DFT results

We ran r2SCAN on ordered PtAs0.5P1.5 (space group P21) and found that its total magnetic moment per atom is 0.00 Bohr magnetons per atom.